Computed values

With HSE06 ΔSCF on r2SCAN geometries, we obtain for an O atom (neighbours Ga at 1.88 Å (which has 5 O), Zn at 2.00 Å (5 O), In at 2.10 Å (5 O), In at 2.17 Å (5 O)) in InGaZnO4 in the amorphous phase (quenched sample no. 1, free of defects) (remark: not checked against measurements; a learned potential made the glass) an O 1s BE shift vs. mean O BE of the defect-free film of -0.17 eV.